compound; symmetry; functional; remark; result; experimental value
Ba3Pt8In; R3m; r2SCAN; -; "occupation n_5p per Ba atom 5.9; normalized first moment of the occupied Ba 5p projected density of states about E_F -13.27 eV; occupation n_5d per Pt atom 9.1; normalized first moment of the occupied Pt 5d projected density of states about E_F -2.98 eV; occupation n_5s per In atom 1.6; normalized first moment of the occupied In 5s projected density of states about E_F -4.78 eV"; -
Ta4Rh2N; Fd-3m; r2SCAN; -; "occupation n_5d per Ta atom 3.8; normalized first moment of the occupied Ta 5d projected density of states about E_F -2.98 eV; occupation n_4d per Rh atom 8.2; normalized first moment of the occupied Rh 4d projected density of states about E_F -3.52 eV; occupation n_2p per N atom 4.1; normalized first moment of the occupied N 2p projected density of states about E_F -6.44 eV"; -
La2Pd4GaGe3; P-4m2; r2SCAN; -; formation energy -0.9 eV per atom; -
PbCrO3; Pm-3m; r²SCAN+U; -; "wavelength of the dip in reflectivity 390 nm; dip reflectivity R_dip 20 %"; -
Cr4WF12; I4/mmm; r²SCAN+U; -; CBM effective mass 1.40 m0; -
La2Ni2Cu3; C2/m; r2SCAN; -; "shortest Ni–Cu distance 2.45 angstrom; shortest La–Ni distance 2.74 angstrom"; -
Zr3TeBr7; P3m1; r²SCAN+rVV10; -; "electron mass m* in the basal (ab) plane 10 m0; electron m* (∥ c) 4.0 m0"; -
Ba2RhCu; P63/mmc; r²SCAN+rVV10; -; formation energy -0.2 eV per atom; -
Sr4FeSnO8; P4/mmm; HSE06; -; computed E_g 0.0 eV; -
Th7Co3; P63mc; r2SCAN; -; "small-sphere absorption in water over the 400–700 nm range 11 μm²/μm³; small-sphere absorption in water over the 700–1350 nm range 2.6 μm²/μm³"; -
YCo2Zn10; Fmmm; r2SCAN; -; "Co–Co nearest-neighbor distance 2.45 angstrom; Zn–Zn nearest-neighbor distance 2.45 angstrom; shortest Co–Zn distance 2.48 angstrom; shortest Y–Zn distance 3.07 angstrom"; -
CsLiUI6; P-31c; r²SCAN+U; -; "occupation n_5p per Cs atom 6.0; DOS-weighted average of E − E_VBM over occupied Cs 5p states -7.51 eV; occupation n_6d per U atom 2.3; occupation n_5f per U atom 2.8; DOS-weighted average of E − E_VBM over occupied U 5f states -0.62 eV; occupation n_5p per I atom 5.4"; -
LiBi2TaS6; R3; r²SCAN shifted to the HSE06 gap with spin–orbit coupling; -; "ordinary-ray index of refraction at a wavelength of 589 nm 4.55; refractive index at 589 nm for light polarized along c 3.98"; -
SrMgAg2Zn2; P-3m1; r2SCAN; -; "Zn quadrupolar coupling constant C_Q (absolute value) 13.4 MHz; highest nuclear quadrupole resonance frequency of zinc 4.03 MHz"; -
MnGa2O4; Imma; r²SCAN+U; -; formation energy -2.1 eV per atom; -
Na2Ti3O7; P21/m; r2SCAN; -; "G-modulus 46.4 GPa; Young's modulus of elasticity 121 GPa; Poisson ratio 0.31; crystallographic density D_x 3.46 g cm⁻³; bulk modulus (K) 101 GPa; A^U 0.69"; density 3.507 g/cm³
NiInTiSe3; P21/m; r2SCAN; -; "mean Bader effective charge Q_B of Ni 0.23 e; mean Bader effective charge Q_B of In 0.73 e; mean Bader effective charge Q_B of Ti 1.65 e; mean Bader effective charge Q_B of Se -0.87 e"; -
Y2MgRu; P4/mmm; r2SCAN; -; "real part of the dielectric function at 633 nm 1.2; optical dielectric constant (imaginary part, 633 nm) 20"; -
C16H9NO2S; P-1; r²SCAN+rVV10; -; "mean C Bader volume 10.0 Å^3; mean H Bader volume 6.7 Å^3; mean O Bader volume 15.6 Å^3; mean N Bader volume 14.3 Å^3; mean S Bader volume 26.5 Å^3"; -
NbFeNiRu; Pmmm; r2SCAN; -; "magnetization 0.57 T; degree of spin polarisation at the Fermi energy -55 %"; -
Ba3NdIrO6; R-3c; HSE06; 4f levels left out; computed E_g 3.0 eV; -
BaSrMgSi2O7; P21; r2SCAN; -; "energy above the convex hull 1 meV atom⁻¹; cohesive energy (E_coh) 6.13 eV per atom; crystallographic density D_x 3.98 g cm⁻³"; -
Co3ZnAl4; P4/mmm; r2SCAN; -; bulk modulus B 148 GPa; -
SrSnS3; Cmcm; r²SCAN shifted to the HSE06 gap; -; "RI (long-wavelength limit) 2.67; ε_inf 7.15; 589 nm refractive index 2.92; Δn (long-wavelength limit) 0.014; optical birefringence at 589 nm 0.039; direct absorption onset at α = 1 μm⁻¹ 1.42 eV"; -